First-principles data

formula  symmetry  system  theory  mean distance to the nearest neighbour [Å]  distance between the film's outermost nuclei [Å]  shortest distance between two atoms [Å]
Hf2La2O5Se2 (101) surface  I4/mmm, No. 139  8.0-Å-thick slab  HSE06  2.252  7.015  1.939
AlV4Se8 (001) surface  F-43m, No. 216  5.0-Å-thick slab  r2SCAN  2.383  2.984  2.360
Ca3AuIn3Ge2  P-62m  (10-10) surface, 19.0 Å film  r2SCAN  2.886  17.88  2.729
AlNiZr (10-10) surface  P-62m, No. 189  11.8-Å-thick slab  r2SCAN  2.537  10.49  2.425